| Crystal | Symmetry | Case | Theory | Result |
|---|---|---|---|---|
| D022 Ni3V | - | - | hybrid DFT (HSE06) | min. optical phonon freq. at Γ (imag. as negative) 200.4 1/cm |
| monoclinic SnIn2GeS4 | P2/m | - | hybrid DFT (HSE06) | min. optical phonon freq. at Γ (imag. as negative) -43.69 1/cm |
| tetragonal Sn2AlMgBa | I-4m2 | +1.5% shear strain between [001] and [100] | hybrid DFT (HSE06) | min. optical phonon freq. at Γ (imag. as negative) 41.38 1/cm |
| tetragonal Pt3YP | I4mm | - | MACE-MPA-0 (machine-learned potential) | min. optical phonon freq. at Γ (imag. as negative) 79.50 1/cm |
| orthorhombic ordered Ta1.5Nb2.5Au | Amm2 | at 2 GPa | PET-MAD-S 1.6 (machine-learned potential) | min. optical phonon freq. at Γ (imag. as negative) 27.11 1/cm |
| tetragonal PdZr2Sb3 | P-4m2 | - | DFT (PBEsol) | min. optical phonon freq. at Γ (imag. as negative) 63.80 1/cm |
| tetragonal Ag8Cu | I4/mmm | - | MACE-MPA-0 (machine-learned potential) | min. optical phonon freq. at Γ (imag. as negative) 75.21 1/cm |
| tetragonal ScSbSe | P4/nmm | +3% uniaxial strain along [001] | DFT (r2SCAN) | min. optical phonon freq. at Γ (imag. as negative) 47.67 1/cm |
| rhombohedral Mg3Cd2S2Te3 | R3m | +1% biaxial strain in the (0001) plane | hybrid DFT (HSE06) | min. optical phonon freq. at Γ (imag. as negative) 25.41 1/cm |
| orthorhombic BaS2 | Immm | - | AM05 | min. optical phonon freq. at Γ (imag. as negative) 93.60 1/cm |
| cubic PtRuZrSc | F-43m | -1% biaxial strain in the (001) plane | DFT (r2SCAN) | min. optical phonon freq. at Γ (imag. as negative) 106.3 1/cm |
| YTiIr2Al | I-4m2 | - | DFT (r2SCAN) | min. optical phonon freq. at Γ (imag. as negative) 103.9 1/cm |
| LiPbP | P4/nmm | - | PET-OMAD-S+D3(BJ) (machine-learned potential) | min. optical phonon freq. at Γ (imag. as negative) 57.21 1/cm; lattice thermal conductivity at 300 K, averaged over x, y and z 1.978 W/m·K; 300 K lattice thermal conductivity (LTC) transverse to the c axis 2.097 W/m·K; κL along the c axis at 300 K 1.742 W/m·K; isotropic average of the lattice thermal conductivity tensor at 300 K in the absence of isotopic disorder 1.986 W/m·K |
| cubic TaLiF6 | Fm-3m | - | PET-MAD-S 1.6 (machine-learned potential) | min. optical phonon freq. at Γ (imag. as negative) -38.29 1/cm |
| triclinic In3AlP2AsSb | P1 | +1% uniaxial strain along [010] | hybrid DFT (HSE06) | min. optical phonon freq. at Γ (imag. as negative) 62.43 1/cm |
| Mg4ZnGa | I422 | - | hybrid DFT (HSE06) | min. optical phonon freq. at Γ (imag. as negative) 108.2 1/cm |
| zinc-blende BeS | F-43m | +3% biaxial strain in the (001) plane | DFT (PBEsol) | min. optical phonon freq. at Γ (imag. as negative) 547.3 1/cm |
| orthorhombic In4N3As | Pmm2 | - | hybrid DFT (HSE06) | min. optical phonon freq. at Γ (imag. as negative) 64.87 1/cm |
| ZnCdO2 | P4/mmm | +3.6% uniaxial strain along [001] | DFT (r2SCAN) | min. optical phonon freq. at Γ (imag. as negative) -177.9 1/cm |
| CsHO | Cmc21 | +3% biaxial strain in the (001) plane | r2SCAN+D3(BJ) | min. optical phonon freq. at Γ (imag. as negative) 48.94 1/cm; average high-frequency dielectric constant 2.763; directionally averaged long-wavelength refractive index 1.662 |
| tetragonal ZnSr2Te2F2 | P-4m2 | - | DFT (PBEsol) | min. optical phonon freq. at Γ (imag. as negative) 61.42 1/cm |
| cubic Ag3AsO4 | P-43n | +1% biaxial strain in the (001) plane | DFT (r2SCAN) | min. optical phonon freq. at Γ (imag. as negative) -29.17 1/cm |
| tetragonal BiSeO | I4/mmm | at 2 GPa | DFT (PBEsol) | min. optical phonon freq. at Γ (imag. as negative) 52.56 1/cm |
| tetragonal KCsS | P4/nmm | - | PET-OMAD-S (machine-learned potential) | min. optical phonon freq. at Γ (imag. as negative) 43.76 1/cm |
| tetragonal MgC2 | P42/mnm | - | DFT (PBEsol) | min. optical phonon freq. at Γ (imag. as negative) -104.8 1/cm; average high-frequency dielectric constant 4.302; directionally averaged long-wavelength refractive index 2.074; optical anisotropy Δn (ne − no) -0.171 |
| CdZn4S4Se | R3m | - | DFT (PBEsol) | min. optical phonon freq. at Γ (imag. as negative) 32.17 1/cm |
| cubic FeSi2 | Fm-3m | +3.6% biaxial strain in the (001) plane | WC | min. optical phonon freq. at Γ (imag. as negative) 270.1 1/cm |
| orthorhombic ZnCaBaTe3 | Cmcm | +6.75% shear strain between [001] and [100] | DFT (PBEsol) | min. optical phonon freq. at Γ (imag. as negative) 25.76 1/cm; average high-frequency dielectric constant 7.701; directionally averaged long-wavelength refractive index 2.775 |
| rhombohedral AuRb3SeS | R3c | on the lattice of K3AuSeS | DFT (r2SCAN) | min. optical phonon freq. at Γ (imag. as negative) 43.86 1/cm; average high-frequency dielectric constant 3.548; directionally averaged long-wavelength refractive index 1.884; optical anisotropy Δn (ne − no) 0.316 |
| KNa2SbO4 | I-42m | on the lattice of RbNa2SbO4 | r2SCAN+D3(BJ) | min. optical phonon freq. at Γ (imag. as negative) 106.2 1/cm; average high-frequency dielectric constant 2.665; directionally averaged long-wavelength refractive index 1.633; optical anisotropy Δn (ne − no) 0.013 |
| rhombohedral Al3Y4N7 | R3m | - | DFT (PBEsol) | min. optical phonon freq. at Γ (imag. as negative) 68.26 1/cm |
| trigonal HgMnMg2Te4 | P3m1 | on the lattice of Mg2CdHgTe4 | DFT (r2SCAN) | min. optical phonon freq. at Γ (imag. as negative) 22.81 1/cm |